DFT results

Mg3ZnTe4 [P-43m, cubic]
functional: r²SCAN
average volume per atom: 32.5 Å³ per atom